Relaxed structures from a DFT study of interstitial H near the interface of Al2O3 on Al0.25Ga0.75N(0001)

They can include metastable forms and reference structures, such as a clean host or a free molecule. Learned potentials proposed many of the starting structures, and made any amorphous part.

A periodic cell (Al142Ga112H9N150O158, charge +1), relaxed in HSE06:
571
Lattice="11.037 11.47 0 -11.92 11.47 0 -0.3357 -0.4538 23.5157" pbc="T T T"
N -8.436 12.361 0.015
N 3.045 12.357 0.017
N -6.342 14.663 0.044
N 5.128 14.651 0.043
N 2.528 4.003 0.121
N -0.533 4.797 0.119
N -3.641 5.497 0.071
N 0.798 10.093 0.066
N 2.078 15.47 0.115
N -0.989 16.268 0.109
N 0.351 21.563 0.065
N 0.35 1.685 0.204
N 4.717 6.295 0.205
N -4.565 8.598 0.188
N 6.919 8.588 0.209
N -0.092 13.155 0.205
N -3.207 13.877 0.156
N 8.277 13.869 0.156
N -4.088 16.961 0.241
N 4.261 17.763 0.205
N 1.731 7.083 0.283
N -1.443 7.848 0.328
N -7.54 9.332 0.254
N 3.947 9.329 0.254
N -2.368 10.926 0.327
N 9.103 10.918 0.326
N -5.391 11.64 0.322
N 6.088 11.634 0.32
N 1.283 18.553 0.283
N -1.891 19.308 0.338
Al -6.756 12.933 0.728
Al 4.726 12.932 0.731
Ga -9.745 13.652 0.728
Ga 1.736 13.651 0.726
Ga 6.9 15.192 0.69
Ga -1.01 3.009 0.756
Ga 1.215 5.257 0.808
Ga -1.914 6.003 0.811
Ga -4.947 6.767 0.781
Ga -8.918 10.628 0.761
Ga 2.56 10.627 0.762
Ga -0.527 11.34 0.812
Ga -1.447 14.474 0.762
Ga -4.591 15.148 0.767
Ga -7.608 15.936 0.777
Ga 3.871 15.937 0.766
Ga 0.775 16.723 0.803
Al 3.039 19.046 0.849
Ga -0.972 22.814 0.81
Ga 6.504 6.788 0.857
Al 3.477 7.577 0.851
Ga 0.349 8.355 0.856
Ga -2.819 9.095 0.9
Ga 8.667 9.1 0.921
Al -5.822 9.838 0.864
Al 5.656 9.845 0.873
Al -3.642 12.185 0.886
Al 7.835 12.192 0.885
Ga -2.315 17.478 0.88
Ga -0.088 19.828 0.86
N -0.971 2.972 2.707
N 4.309 4.494 2.734
N -4.964 6.801 2.736
N 3.392 7.561 2.736
N -5.827 9.894 2.749
N -8.936 10.671 2.72
N 2.545 10.669 2.722
N -6.757 12.869 2.673
N 4.722 12.866 2.674
N -9.774 13.642 2.701
N 1.705 13.64 2.7
N -1.413 14.442 2.712
N -4.532 15.187 2.731
N 6.948 15.198 2.688
N 3.865 15.962 2.725
N 2.948 19.032 2.735
N 1.232 5.304 2.759
N -1.874 6.016 2.764
N 6.509 6.805 2.783
N 0.386 8.309 2.796
N -2.762 9.092 2.816
N 8.718 9.091 2.83
N 5.653 9.893 2.755
N -0.537 11.372 2.753
N 10.939 11.372 2.751
N -3.685 12.155 2.763
N 7.793 12.153 2.762
N 0.788 16.772 2.756
N -2.308 17.486 2.807
N -0.057 19.78 2.797
Ga 2.539 3.978 3.349
Ga -7.618 9.368 3.348
Al -5.425 11.654 3.34
Al 6.053 11.658 3.344
Al -8.486 12.402 3.338
Al 2.995 12.402 3.338
Ga -6.3 14.66 3.343
Ga 5.189 14.667 3.32
Ga 2.102 15.447 3.345
Ga 0.357 1.701 3.356
Ga -0.538 4.749 3.382
Ga -3.655 5.505 3.357
Ga 4.733 6.285 3.378
Al 1.673 7.046 3.378
Ga -1.418 7.807 3.384
Ga -4.533 8.58 3.406
Ga 6.946 8.591 3.431
Ga 3.859 9.368 3.354
Ga 0.802 10.117 3.4
Ga -2.321 10.888 3.396
Ga 9.157 10.896 3.401
Ga -0.081 13.167 3.358
Ga -3.186 13.937 3.376
Ga 8.285 13.949 3.355
Ga -0.968 16.211 3.403
Ga -4.096 16.972 3.384
Ga 4.304 17.755 3.352
Al 1.234 18.515 3.377
Ga -1.853 19.286 3.408
Ga 0.361 21.59 3.4
N 6.076 11.65 5.243
N -5.403 11.65 5.241
N 0.308 1.723 5.312
N -2.7 2.477 5.313
N 2.539 3.977 5.3
N -0.555 4.707 5.341
N -3.672 5.544 5.311
N -6.688 6.315 5.308
N 4.786 6.315 5.326
N 1.661 7.036 5.276
N -1.447 7.838 5.334
N -7.644 9.388 5.298
N 3.835 9.387 5.303
N -10.658 10.128 5.343
N 0.822 10.127 5.344
N -2.309 10.839 5.347
N -8.52 12.368 5.254
N 2.959 12.367 5.255
N -0.132 13.191 5.314
N -3.139 13.944 5.327
N -6.283 14.684 5.293
N 5.199 14.685 5.278
N 2.099 15.447 5.297
N -4.113 17.014 5.329
N 1.219 18.505 5.275
N -1.888 19.311 5.349
N -4.494 8.562 5.356
N 6.985 8.566 5.372
N 9.169 10.841 5.35
N -0.994 16.174 5.354
Ga 2.092 2.193 5.945
Al -0.979 2.959 5.946
Ga -4.068 3.735 5.917
Ga 4.311 4.506 5.902
Ga -1.879 6.026 5.922
Al -4.952 6.806 5.908
Al 6.525 6.808 5.921
Ga -8.052 7.582 5.913
Ga 3.421 7.585 5.924
Ga 0.343 8.328 5.938
Al -2.748 9.085 5.931
Al 8.732 9.09 5.943
Ga -5.85 9.868 5.912
Ga 5.626 9.873 5.922
Al -8.931 10.632 5.923
Al 2.547 10.633 5.926
Ga -3.638 12.146 5.93
Ga 7.84 12.153 5.927
Ga -6.75 12.896 5.905
Ga 4.73 12.901 5.901
Ga 1.653 13.662 5.945
Ga -4.509 15.201 5.927
Ga 3.876 15.977 5.889
Ga -2.316 17.496 5.932
Ga -0.093 19.799 5.942
Ga -0.092 -0.079 5.964
Ga 1.217 5.254 5.952
Ga -0.534 11.388 5.964
Al -1.416 14.425 5.956
Ga 0.782 16.724 5.955
N 4.268 4.496 7.839
N -4.945 6.807 7.796
N 6.532 6.808 7.805
N -2.726 9.099 7.827
N 8.753 9.102 7.835
N -8.912 10.607 7.823
N 2.566 10.609 7.826
N 3.829 15.966 7.83
N -0.058 -0.049 7.92
N 2.057 2.229 7.922
N -0.981 2.907 7.857
N -4.042 3.701 7.869
N 1.25 5.227 7.927
N -1.861 6.012 7.863
N -8.045 7.623 7.866
N 3.43 7.625 7.874
N 0.347 8.316 7.887
N -5.893 9.876 7.859
N 5.583 9.879 7.867
N -0.499 11.419 7.921
N -3.636 12.175 7.886
N 7.842 12.178 7.885
N -6.761 12.915 7.854
N 4.718 12.917 7.852
N 1.617 13.698 7.922
N -1.42 14.374 7.864
N -4.483 15.17 7.876
N 0.812 16.697 7.929
N -2.301 17.482 7.869
N -0.092 19.787 7.888
Ga -6.72 6.298 8.412
Ga 4.756 6.3 8.417
Ga -4.517 8.618 8.436
Ga 6.96 8.621 8.441
Ga -6.294 14.705 8.44
Ga 5.186 14.707 8.438
Al 0.328 1.691 8.54
Al -2.73 2.452 8.46
Al 2.569 3.971 8.48
Ga -0.573 4.719 8.504
Ga -3.638 5.523 8.466
Ga 1.676 7.053 8.509
Ga -1.422 7.794 8.504
Al -7.621 9.379 8.465
Al 3.855 9.381 8.471
Ga -10.669 10.097 8.534
Ga 0.809 10.095 8.537
Ga -2.283 10.885 8.501
Ga 9.194 10.89 8.501
Ga -5.419 11.661 8.5
Ga 6.059 11.666 8.503
Ga -8.526 12.392 8.506
Ga 2.955 12.393 8.509
Al -0.11 13.158 8.544
Al -3.17 13.918 8.461
Al 2.133 15.439 8.477
Ga -1.011 16.188 8.506
Ga -4.079 16.994 8.469
Ga 1.241 18.525 8.505
Ga -1.861 19.265 8.505
N -2.701 2.473 10.343
N -6.707 6.278 10.332
N 4.769 6.279 10.336
N -3.14 13.941 10.342
N 2.652 3.98 10.391
N -3.666 5.536 10.416
N -4.538 8.697 10.37
N 6.94 8.7 10.374
N -7.622 9.414 10.362
N 3.855 9.416 10.367
N -2.261 10.884 10.449
N 9.217 10.887 10.447
N -6.315 14.741 10.375
N 5.165 14.74 10.375
N 2.216 15.448 10.386
N -4.107 17.008 10.416
N 0.303 1.683 10.491
N -0.602 4.699 10.476
N 1.694 7.028 10.483
N -1.415 7.76 10.452
N -10.627 10.045 10.499
N 0.852 10.044 10.503
N -5.456 11.675 10.461
N 6.023 11.679 10.464
N -8.552 12.362 10.474
N 2.929 12.362 10.479
N -0.135 13.151 10.495
N -1.04 16.169 10.477
N 1.257 18.499 10.478
N -1.856 19.231 10.452
Ga -4.072 3.717 10.919
Ga 1.234 5.199 10.892
Ga -4.513 15.186 10.911
Ga 0.8 16.67 10.881
Al -1.02 2.934 11.041
Al 4.384 4.562 10.982
Ga -4.972 6.866 10.956
Ga 6.505 6.867 10.955
Ga -7.978 7.598 10.967
Ga 3.496 7.599 10.968
Ga -2.729 9.107 10.998
Ga 8.75 9.11 10.993
Al -5.882 9.906 10.981
Al 5.596 9.911 10.984
Ga -6.794 12.98 11.015
Ga 4.684 12.984 11.025
Al -1.459 14.402 11.039
Al 3.945 16.031 10.983
Ga 2.084 2.229 11.057
Ga 0.341 8.256 11.143
Al -8.923 10.601 11.103
Al 2.555 10.603 11.11
Ga -3.636 12.159 11.053
Ga 7.843 12.162 11.056
Ga 1.647 13.7 11.062
Ga -0.097 19.726 11.137
Ga -1.939 6.011 11.168
Ga -11.977 11.289 11.178
Ga -0.498 11.286 11.183
Ga -2.378 17.48 11.163
H -3.599 12.196 12.593
H 7.883 12.193 12.597
O 1.155 4.985 12.723
O -4.869 7.345 12.721
O 6.608 7.347 12.721
O -6.139 9.902 12.722
O 5.34 9.91 12.726
O -4.58 14.838 12.744
O -7.18 16.231 12.749
O 0.738 16.458 12.71
O -7.591 7.478 12.769
O 3.884 7.482 12.77
O -2.401 8.959 12.821
O -7.177 13.482 12.834
O 4.302 13.486 12.848
O 6.898 14.835 12.753
O 4.301 16.225 12.75
O -2.841 20.431 12.815
O -1.07 2.975 12.869
O -8.881 10.79 12.9
O 2.596 10.791 12.908
O -1.509 14.447 12.867
O 1.874 2.415 12.983
O -2.468 6.112 13.006
O 0.24 7.874 13.048
O -0.235 10.728 12.992
O 1.44 13.894 12.986
O -2.912 17.579 13.002
O -0.196 19.344 13.041
O -0.677 22.202 12.987
Al -3.751 19.117 13.543
Al -3.312 7.647 13.553
Al -6.228 14.845 13.609
Al 5.255 14.848 13.627
Al -2.716 2.847 13.75
Al 0.517 3.552 13.664
Al -6.145 8.29 13.688
Al 5.329 8.296 13.683
Al -3.16 14.312 13.74
Al 0.081 15.033 13.655
Al 3.999 6.043 13.791
Al 0.836 6.37 13.782
Al -7.307 10.726 13.822
Al 4.172 10.74 13.828
Al 3.565 17.507 13.79
Al 0.413 17.841 13.768
Al -0.896 9.194 13.941
Al -1.333 20.667 13.93
Al -8.592 13.61 13.961
Al 2.888 13.628 13.982
Al -10.332 11.155 14.183
Al 1.147 11.15 14.19
O -0.363 5.366 14.607
O 2.414 6.171 14.647
O -3.221 12.745 14.621
O 8.258 12.75 14.631
O -0.79 16.81 14.57
O 1.981 17.639 14.642
O 6.978 8.559 14.746
Al -2.145 5.705 14.792
O -4.503 8.558 14.751
O -6.369 11.862 14.807
O 5.111 11.868 14.822
O -7.781 14.979 14.821
O 3.716 14.992 14.848
Al -2.572 17.165 14.777
O -6.367 6.777 14.913
O 5.112 6.779 14.91
O -7.224 9.303 14.861
O 4.251 9.307 14.857
O -1.884 7.601 14.991
O -8.813 12.148 14.988
O 2.666 12.156 14.997
O -2.897 15.417 15.049
O -2.308 19.072 14.968
O 0.45 0.797 15.073
O -2.448 3.954 15.052
O 0.758 9.646 15.126
O -1.99 10.192 15.116
O 9.491 10.193 15.11
O 0.007 12.263 15.074
O -5.225 14.37 15.067
O 6.256 14.377 15.09
O 0.322 21.119 15.114
Al -1.745 11.913 15.259
Al 9.736 11.916 15.262
O 0.84 3.353 15.402
Al -4.868 12.545 15.422
Al 6.61 12.555 15.44
O 0.42 14.813 15.392
O -3.951 5.848 15.536
O -4.386 17.321 15.544
Al -3.46 9.536 15.833
Al 8.015 9.547 15.823
Al -4.96 7.237 16.004
Al 6.52 7.241 15.992
Al -3.971 4.136 16.184
Al -4.425 15.602 16.16
Al -0.122 4.743 16.332
Al -7.397 12.212 16.34
Al -0.512 16.202 16.294
Al 2.355 6.347 16.415
O -4.2 11.004 16.398
O 7.279 11.005 16.403
Al 4.077 12.222 16.355
Al 1.94 17.82 16.41
Al -7.433 9.027 16.549
Al 4.03 9.033 16.541
Al -7.606 15.309 16.548
Al 0.55 1.933 16.557
Al 0.113 13.395 16.554
Al 3.919 15.323 16.589
O -8.949 8.102 16.729
O 2.521 8.097 16.737
O -1.159 1.278 16.788
O -1.73 5.691 16.829
Al 0.991 9.108 16.775
O -1.61 12.761 16.777
O -2.128 17.173 16.754
Al 0.571 20.585 16.759
O 0.748 6.133 16.886
Al -1.833 7.472 16.909
O 0.325 17.603 16.855
Al -2.25 18.964 16.856
O -3.488 8.175 16.981
O -5.763 12.799 17.023
O 5.715 12.79 17.046
O -3.913 19.65 16.968
O -8.107 13.72 17.125
O 3.379 13.731 17.142
O -6.162 7.944 17.223
O 5.317 7.956 17.214
O -6.023 15.852 17.171
O 5.495 15.881 17.236
O 3.263 5.101 17.283
O -0.669 8.775 17.306
O -7.522 10.657 17.295
O 3.955 10.656 17.299
O 2.838 16.581 17.29
O -1.092 20.253 17.283
O -0.654 14.892 17.541
O -0.205 3.409 17.558
O -2.985 3.699 17.671
O -3.436 15.197 17.693
Al -4.754 11.747 17.917
Al 6.726 11.733 17.93
Al -2.313 13.858 17.947
Al -1.869 2.379 17.954
O -10.402 12.809 18.013
O 1.055 12.808 18.013
O -9.914 9.807 18.361
O 1.565 9.805 18.366
Al -2.734 16.746 18.427
Al -2.402 5.244 18.561
O -3.438 12.58 18.639
O 8.048 12.556 18.648
Al -8.707 13.687 18.781
Al 2.831 13.711 18.823
O -2.171 18.57 18.821
O -1.756 7.121 18.869
Al -6.412 7.585 18.944
Al 5.042 7.603 18.924
Al -6.107 16.043 18.946
Al -1.616 20.695 18.948
Al -1.204 9.211 18.978
O -5.578 10.708 19.085
O 5.914 10.651 19.079
Al -10.395 11.384 19.108
Al 1.076 11.387 19.104
Al 5.446 16.017 19.054
O 2.096 3.594 19.218
Al 2.908 5.22 19.239
O -2.8 10.028 19.221
O 8.698 9.991 19.217
Al -7.395 10.569 19.21
Al 4.082 10.574 19.211
O -0.639 10.93 19.188
O 1.661 15.066 19.219
Al 2.485 16.694 19.241
O -4.457 16.928 19.197
O -1.074 22.405 19.178
Al 0.263 3.37 19.342
O 4.632 5.937 19.277
O -7.739 8.733 19.263
O 3.738 8.738 19.277
Al -0.163 14.829 19.325
O 4.205 17.393 19.306
O 1.681 6.564 19.374
O 1.239 18.038 19.356
O -0.933 2.066 19.491
O -0.842 4.846 19.503
Al 1.933 8.372 19.533
O -8.525 11.996 19.47
O 2.957 11.996 19.468
O -1.385 13.548 19.484
O -7.133 14.697 19.525
O 4.341 14.668 19.537
O -1.277 16.317 19.485
H -4.597 17.858 19.487
Al 1.503 19.841 19.524
O -3.953 5.119 19.579
Al -2.084 11.866 19.561
Al 9.401 11.863 19.572
Al -0.194 6.577 19.698
Al -4.375 9.607 19.728
Al 7.126 9.55 19.703
Al -0.617 18.051 19.691
O 6.531 7.929 19.771
O -4.992 8.019 19.813
O 0.114 8.432 19.961
O -0.331 19.904 19.953
O -10.341 11.122 21.02
O 1.14 11.124 21.019
O 0.547 3.54 21.221
O 3.083 5.022 21.171
O -7.503 10.529 21.189
O 3.982 10.535 21.19
O -5.222 13.478 21.21
O 6.26 13.467 21.227
O 0.084 15.005 21.214
O 2.592 16.513 21.173
O -9.439 8.587 21.344
O 2.044 8.59 21.349
O -2.648 12.007 21.29
O 8.826 11.98 21.291
O -8.508 13.675 21.424
O 2.95 13.674 21.424
Al -6.705 14.332 21.385
Al 4.775 14.328 21.425
O 5.342 16.15 21.427
O -6.048 16.197 21.398
O -1.124 17.759 21.448
O -2.553 3.764 21.482
Al -3.898 5.045 21.519
O -0.674 6.289 21.462
O 7.235 9.619 21.476
O -4.253 9.678 21.498
O -3.062 15.295 21.473
O -3.472 6.844 21.61
O -6.666 7.558 21.601
O 4.83 7.567 21.588
O -1.465 9.2 21.625
Al 0.467 9.521 21.633
Al -8.74 11.844 21.55
Al 2.735 11.848 21.551
O -3.932 18.243 21.628
O -1.915 20.645 21.635
Al 0.028 20.985 21.633
Al -0.896 4.467 21.719
Al 1.784 15.029 21.745
Al -1.349 15.945 21.699
Al 2.241 3.555 21.754
Al -4.865 7.994 21.759
Al 6.61 7.974 21.806
Al -3.616 13.501 21.776
Al 7.876 13.507 21.777
Al 4.484 5.818 21.857
Al -7.817 8.921 21.903
Al 3.662 8.932 21.905
Al -4.348 16.489 21.905
Al 4.017 17.283 21.853
Al -1.862 7.461 22.018
Al -2.741 10.396 22.024
Al 8.732 10.378 22.023
Al -2.302 18.918 22.031
H 0.008 1.21 22.7
H -0.435 12.68 22.702
H 1.359 6.656 22.78
H -5.698 11.159 22.813
H 5.773 11.167 22.811
H 0.923 18.125 22.78
